rev-vdW-DF2 gives the fragmentation of surface-bound Mo(HBr)(NH)Br into surface-bound Mo(NH)Br and HBr on the (001) face of beta-Mo2N terminated by molybdenum and nitrogen a stretched Mo-Br bond length in the TS geometry (bond breaking) of 3.38 angstrom, an imaginary frequency of the transition state (magnitude, rigid slab) of 46 cm^-1, a total net Bader charge of the adsorbed species in the TS geometry of -0.75 e and a zero-point energy contribution to the forward activation barrier of -0.03 eV.
rev-vdW-DF2 predicts that MoO2Br2* → MoO2Br* + Br* on Mo(321) precovered with 12.6 NH/nm² (1.11 nm² cell) has a stretched Mo-Br bond length in the TS geometry (bond breaking) of 3.81 angstrom, an imaginary frequency of the transition state (magnitude, rigid slab) of 27 cm^-1, a total net Bader charge of the adsorbed species in the TS geometry of -1.21 e and a zero-point energy contribution to the forward activation barrier of 0.00 eV.
rev-vdW-DF2 predicts that the elementary step MoBr4* + SiH3* → MoBr3* + SiH3Br* on Si-terminated Mo5Si3(110) (remark: close to its periodic image, so may depend on the cell's size) has a stretched Mo-Br bond length in the TS geometry (bond breaking) of 2.66 angstrom, a Br-Si bond length in the transition state (forming bond) of 2.83 angstrom, an imaginary frequency of the transition state (magnitude, rigid slab) of 34 cm^-1, a total net Bader charge of the adsorbed species in the TS geometry of -0.97 e and a zero-point energy contribution to the forward activation barrier of -0.06 eV.
rev-vdW-DF2 gives the reaction MoO2Br2* + SiCl3* → MoO2Br* + SiBrCl3* on Mo/Si-terminated tetragonal MoSi2(110) a stretched Mo-Br bond length in the TS geometry (bond breaking) of 3.41 angstrom, a Br-Si bond length in the transition state (forming bond) of 3.35 angstrom, an imaginary frequency of the transition state (magnitude, rigid slab) of 61 cm^-1, a total net Bader charge of the adsorbed species in the TS geometry of -1.97 e and a zero-point energy contribution to the forward activation barrier of -0.02 eV.